- perovskite cell of 8 SrZrO3 units with co-substitution of 1 Zr by In and 1 O by F, most favorable arrangement found, cell and ions relaxed, space group P1, referred to pseudo-cubic axes a ≤ b ≤ c: DFT (LDA) (remark: the same calculation in r2SCAN+rVV10 missed its lab check) soft-mode frequency (E ∥ a) 213 cm⁻¹, soft TO mode frequency for E ∥ b 218 cm⁻¹, soft-mode wavenumber along c 117 cm⁻¹, proportion of the ionic dielectric response along a arising from the soft phonon 0.20, ratio of the soft-mode dielectric strength to the ionic permittivity along b 0.11, relative contribution of the soft mode to the lattice dielectric constant along c 0.16
- hydroxylated monoclinic HfO2(-111) surface bearing 2.3 terminal OH and 2.3 bridging OH per nm², reaction O-H* + O-SiH(NMe2)2* → (O)2SiH(NMe2)* + HNMe2 (later ligand exchange; following O-H* + SiH(NMe2)3 → O-SiH(NMe2)2* + HNMe2; the grafted Si is bonded to one O of the surface), cell area 1.31 nm²: rev-vdW-DF2//r²SCAN+rVV10 (remark: not checked against measurements; includes a rearrangement after desorption; other bonds change too; the by-product is still bonded) volatile by-product desorption energy -0.15 eV
- 3C-carborundum (space group F-43m, #216), phosphorus–boron defect pair (PSi–BC), 3C polytype, charge +1, spin 1/2, about Cs symmetry, nucleus: Si with 3 C at 1.87 to 1.90 Å and 1 B at 2.01 Å, 2.01 Å from the atom with the most spin, mean of 2 alike: PBEsol on HSE06 geometries (remark: probably depends on the cell's size; the isotropic part lacks core polarization) isotropic hyperfine interaction with the ²⁹Si nucleus -8.38 MHz, anisotropic HF interaction constant b for ²⁹Si (defined by A∥ = a + 2b) -9.43 MHz
- orthorhombic GeSe, Er at the Ge position: HSE06 + a hydrogenic model with r²SCAN's band mass (remark: this method missed its lab check; 4f levels left out) charge-state transition level (1+/0) referenced to the VBM 1.36 eV, charge-state transition level (1+/0) under the CBM 0.01 eV
- bare rutile TiO2(110), ordered monolayer of the sulfonic acid C4H10O3S (R-SO3H → RSO3* + H*, R = butyl, H* on a surface anion), 2-molecule cell, 5.23 molecules/nm²: rev-vdW-DF2 (remark: this kind of calculation missed its lab check; sensitive to the slab's thickness; such changes were mostly too negative; not every molecule is bonded to the surface; protons moved, so the layer isn't quite the equation's product) surface-dipole contribution to the work function change on coating (vacuum-level step, no band bending) -1.28 eV
- monoclinic gallium sesquioxide, beryllium–aluminum defect pair (BeGa–AlGa), charge +1, spin 1, on the Ga site with 4 O at a mean 1.84 Å and the Ga site with 6 O at a mean 2.00 Å, about C1 symmetry, nucleus: O with 1 Be at 1.73 Å and 2 Ga at 1.93 to 2.13 Å, 2.67 Å from the atom with the most spin: PBEsol on HSE06 geometries ¹⁷O isotropic hyperfine coupling constant -16.4 MHz, electron–nuclear dipolar coupling constant T for ¹⁷O (A∥ = A_iso + 2T) -42.8 MHz, quadrupolar coupling constant χ of oxygen-17 -5.52 MHz, Voronoi spin population of the atom 0.560 electrons
- gas-phase reaction MoOCl4 + SiH3OSiOSiH3 → MoO(SiCl(OSiH3)2)Cl3, second reactant: a molecular model of a twofold Si, which is a silylene; surface modeled: silica: PW6B95-D3(BJ)//ωB97X-D3(BJ) (remark: not checked against measurements) enthalpy change of the reaction at 298 K -219.4 kJ/mol
- zinc-blende GaAs (space group F-43m), Zn on Ga's site next to a vacancy of As, net spin 0 μB at charge +2 and 1 μB at charge +1: DD-r²SCAN (remark: one charge is never the lowest (negative U); such values missed their lab check) vertical emission energy for radiative electron capture at charge state +2 0.51 eV, vertical valence-band-to-defect transition energy, initial charge +2 0.84 eV
- gaseous GeH3(NEtMe), name: (ethylmethylamino)germane: G0W0@ωB97X-D3(BJ)//ωB97X-D3(BJ) (remark: not checked against measurements) negative of the energy of occupied level 11 relative to vacuum, counted from the highest, degenerate levels grouped 21.9 eV, negative of the energy of occupied level 12 relative to vacuum, counted from the highest, degenerate levels grouped 23.9 eV, negative of the energy of occupied level 13 relative to vacuum, counted from the highest, degenerate levels grouped 27.6 eV
- monolayer MoSe2, etch step F2(g) → 2 F (together on 1 Se) (F2 breaking its F-F bond), cell area 1.51 nm²: r²SCAN+rVV10 (remark: not checked against measurements) reaction energy from separated reactants to product -2.18 eV
- structurally rearranged amorphous Si3N4 surface bearing NH2 and NH groups, one impact of a neutral 25 eV Ne atom, incident along the normal, aimed at a point 0.1 Å from the highest Si atom, on a line that passes 0.60 Å from H 0.7 Å above the top and 0.66 Å from N at the top, slab at 0 K: RPBE on r²SCAN geometries (remark: not checked against measurements; a longer run might end differently; one trajectory, not a mean; a learned potential made the glass) net energy change of the relaxed slab plus any departed species at rest, relative to the pristine slab and the free projectile 6.22 eV
- pristine am-Al2O3 surface, O atom (in C2H3O2; bonded to C; accepting an H bond from O) of reacted acetic acid (split into C2H3O2 (on Al) and H (on O)), areal coverage of 0.90 per square nanometer: HSE06 ΔSCF on r²SCAN+rVV10 geometries (remark: one small patch, and a learned potential made the glass; other products may be lower) O 1s binding energy (referenced to the vacuum level of the adsorbate-free surface, calibrated to one measured line) 537.58 eV, O 1s binding energy shift relative to the substrate peak 0.75 eV
- amorphous SiO2 with 4.1 OH per nm², band of the antisymmetric C-H stretch of CH2 bonded to C and O (mixed with the antisymmetric C-H stretch of CH3 bonded to C; one mode per cell) at the reacting site after the step O-H* + SiMe3(OEt) → O-SiMe2(OEt)* + CH4, 1.5 nm² cell: rev-vdW-DF2 (remark: such values missed their lab check in r2SCAN+rVV10; one small patch, and a learned potential made the glass; the product may have lower forms) harmonic normal-mode frequency 3000 cm⁻¹
- orthorhombic antipolar HfO2 (space group No. 61, Pbca) containing yttrium on 6.25% of its cation sites and charge-balancing oxygen vacancies on 1.56% of its O sites, on a (111) polar-phase template at -1% epitaxial strain, in its own energetically favored orientation, one Hf30Y2O63 quasirandom configuration: r²SCAN+rVV10 average Bader charge of Y 2.25 e, average Bader charge of Hf 2.72 e, average Bader charge of O -1.37 e
- near-interface Si-O bond in amorphous SiO2/β-Ga2O3(-201), 1.7 Å into the amorphous SiO2 from interface 1, total charge 0, reaction: Si-O + H2 → Si-H + H-O: RPBE (remark: one path at one site in one model; the bonds that change differ from those named; an end point may not be fully relaxed; more than one step, with one saddle converged; not checked against measurements) ETS relative to neutral site + H2(g) 2.17 eV
- Ga-Zn-O in the amorphous phase (Ga:Zn at. ratio 2:1), O atom (bonded to 3 Ga; 3.50 Å from the defect) at an O vacancy (charge 0; the missing O was bonded to 2 Ga and 1 Zn; nearest metals Ga at 1.4 Å, Ga at 1.6 Å, Zn at 2.4 Å, Ga at 3.1 Å and Ga at 3.3 Å): DFT-r2SCAN (remark: not checked against measurements; a learned potential made the glass; with the core hole its sign may differ) initial-state O 1s binding energy relative to the average for oxygen in the defect-free film 0.82 eV, change in the atom's initial-state O 1s binding energy on introducing the defect -0.09 eV
- the gas-phase ligand exchange WH(O)Cl3 + BH3 → WH2(O)Cl2 + BH2Cl: ωB97M-V//ωB97X-D3(BJ) (remark: not checked against measurements) enthalpy change of the reaction at 298 K -34.8 kJ/mol, molar Gibbs energy change on reaction at 100 °C and a pressure of 1 bar -41.6 kJ/mol, molar Gibbs energy change on reaction at 200 °C and a pressure of 1 bar -43.3 kJ/mol, molar Gibbs energy change on reaction at 300 °C and a pressure of 1 bar -45.0 kJ/mol, molar Gibbs energy change on reaction at 400 °C and a pressure of 1 bar -46.6 kJ/mol
- elemental silicon (Si), gallium–boron defect pair (GaSi–BSi), μ_tot(q = -1) = 1 μB, μ_tot(q = -2) = 0 μB: DD-r²SCAN (remark: the pair isn't bound at some charges) mass-weighted lattice relaxation ΔQ between the -1 and -2 charge states 1.28 amu^½ Å, maximum atomic displacement between charge states -1 and -2 0.11 Å
- baddeleyite (zirconium(IV) oxide), hydrogen–calcium defect pair (H_i–Ca_Zr), charge 0, spin 1/2, about C1 symmetry, nucleus: Zr with 7 O at 2.05 to 2.32 Å, 2.14 Å from the atom with the most spin: DFT-HSE06 (remark: this charge is never the stable one) quadrupolar coupling constant of ⁹¹Zr 24.9 MHz, η 0.82, Voronoi spin population of the atom -0.008 electrons, integrated s spin density inside the atomic PAW sphere -0.002 electrons, PAW-sphere p spin population of the atom -0.001 electrons, d-orbital spin population in the atom's PAW sphere -0.007 electrons
- dissociation of adsorbed Co(CO)3(NO) into adsorbed Co(CO)2(NO) and CO on the Al/Co-terminated CoAl(110) surface bearing 4.4 CH3 per nm², supercell area of 0.91 nm²: rev-vdW-DF2 (remark: the saddle has no imaginary mode on a rigid slab; the layer rearranges into a higher form than its reference, and a lower one may exist; further bonds break past the saddle) d(Co–C) at the transition state for the bond being cleaved 2.53 Å, transition-state net Bader charge of the adsorbate -2.17 e, E_ZPE(TS) − E_ZPE(IS) 0.00 eV
- NH-terminated TiN(111) (1 ML of NH on the sites of the next N layer), O atom (bonded to O, and to Ti of the surface; one of 2 alike) of intact adsorbed O3, areal coverage of 1.08 per square nanometer: RPBE ΔSCF on r²SCAN+rVV10 geometries (remark: its lab check passed, but had no case like this; an idealized termination; at best metastable, as a reacted form is lower; a bond of the surface opens) O 1s binding energy (referenced to the Fermi level, calibrated to one measured line) 531.11 eV
- nickel monosilicide (NiSi) (space group Pnma, #62), random distribution of V on the Ni sublattice, defect concentration 12.0 per 100 sites overall, 24% on the Ni sublattice, FM starting configuration, frozen lattice, orientationally averaged, 1/ρ = 1/ρ_↑ + 1/ρ_↓: PBEsol + Kubo-Greenwood (remark: spin mixing could raise it; a cell changed shape, which a film might not allow) residual electrical resistivity 205 μΩ cm, residual resistivity per unit defect concentration 17 μΩ cm per % of sites
- zinc monoxide (ZnO), sodium–copper defect pair (NaZn–CuZn), charge -1, spin 1/2, about Cs symmetry, nucleus: Zn with 4 O at 1.95 to 1.98 Å, 3.25 Å from the atom with the most spin, mean of 2 alike: DFT-HSE06 quadrupole coupling constant of ⁶⁷Zn 2.51 MHz, η 0.84, Voronoi spin population of the atom -0.001 electrons
- ordered In0.75Al0.25As (space group P-43m, #215), calcium-on-indium substitution (CaIn), chemically ordered alloy: r²SCAN+rVV10 no. of unpaired e⁻ (charge 0) 1, no. of unpaired e⁻ (charge -1) 0.0
- reaction Mo(CH2CHCH2)Cp(CO)2* → Mo(cyclo[CCHCHCHCH])(CH2CHCH2)(CO)2* + H* on Mo(321) precovered with 10.8 NH per nm², supercell area of 1.67 nm²: harmonic transition-state theory on r²SCAN+rVV10//rev-vdW-DF2 (remark: the same calculation in rev-vdW-DF2 missed its lab check on clean surfaces' barriers; the barrier may be far too high, as the top wasn't joined to the reactant; any barrier to entering the layer is left out; no saddle, as the path falls straight to the products; may be too fast, as any rise to the separated fragments isn't counted) log₁₀ of the reaction probability per gas-surface collision at 300 °C, without blocking by the layer -3.4
- hafnium diboride (HfB2) (space group P6/mmm, #191), platinum interstitial migration: DFT-r2SCAN QB(Pt, TS) from Bader charge analysis -1.12 e, magnetic moment of Pt at the transition state 0 μB, defect relaxation volume in the saddle-point configuration 30.1 Å^3, shortest Pt–B separation in the transition-state geometry 1.94 Å, shortest Pt–Hf separation in the transition-state geometry 2.24 Å
- pristine Cu(110), ordered monolayer of the thiol C6H6S (R-SH → RS* + ½ H2, R = phenyl), 1-molecule cell, 3.72 molecules/nm²: optB88-vdW on rev-vdW-DF2 geometries (remark: not checked against measurements; without the metal adatoms that real thiolates bind; a thicker slab binds a little more weakly) energy of reaction per attached molecule starting from the unfunctionalised substrate and the gas (negative if downhill) -1.94 eV
- Ge(001)–GeO2 interface, O atom (bonded to 2 Ge at 1.75 to 1.87 Å with an angle of 106°; 2.2 Å from the defect's centre; 2.0 Å into the amorphous GeO2 from the interface) at interstitial H (charge -1; 0.1 Å into the amorphous GeO2 from the interface) in a stack: HSE06 ΔSCF (remark: atoms' shifts narrowly missed their lab check; one small model of the interface; includes a wider rearrangement of the stack; atoms move off their sites) ΔEB(O 1s) relative to the same atom in the defect-free system -1.07 eV
- aluminium nitride (AlN), gold-on-aluminum substitution (AuAl), μ_tot(q = -1) = 1 μB, μ_tot(q = -2) = 0 μB: HISS (remark: this method missed its lab check) charge-state transition level (1-/2-) referenced to the VBM 3.20 eV, charge-state transition level (1-/2-) under the CBM 3.42 eV
- reaction N2H4* → 2 NH2* on Ru(10-15) precovered with 0.6 cymene per nm², 1.69 nm² cell, cymene: p-cymene: r²SCAN+rVV10//rev-vdW-DF2 (remark: the same calculation in rev-vdW-DF2 missed its lab check on clean surfaces' barriers; the search may have missed a lower arrangement of the layer; any barrier to entering the layer is left out) ETS relative to the gas-phase reactant -1.48 eV
- amorphous mixed oxide of indium, gallium and zinc in the atomic proportions 3:1:1, O atom (bonded to 2 In and 2 Ga; 3.14 Å from the defect) at an O vacancy (charge +2; the missing O was bonded to 1 In, 1 Ga and 1 Zn; nearest metals In at 2.1 Å, Ga at 2.1 Å, Zn at 2.4 Å, In at 3.2 Å and Ga at 3.3 Å): DFT-r2SCAN (remark: not checked against measurements; a learned potential made the glass; without the cell's charged background, about 0.2 eV higher per unit of positive charge; with the core hole its sign may differ) initial-state O 1s binding energy relative to the average for oxygen in the defect-free film 0.73 eV, change in the atom's initial-state O 1s binding energy on introducing the defect -0.22 eV
- ordered Ga0.875Al0.125As (space group F-43m, #216), barium-on-gallium substitution (BaGa), ordered alloy, 24g Wyckoff site, 4-fold As coordination, average bond length 2.46 Å: DFT-HSE06 (remark: not checked against measurements) E_ZPL (electron capture, initial charge 0) 0.81 eV, reorganisation energy λ for electron capture by a centre of charge 0 0.33 eV, ⟨ħω⟩ (e⁻ capture, initial q = 0) 16 meV, lower bound on the electron–phonon coupling strength (Huang–Rhys S) for electron capture at defect charge 0 20.9, classical ΔEb for nonradiative electron capture at charge 0 0.17 eV, emission maximum assuming radiative electron capture by a center of charge 0 0.48 eV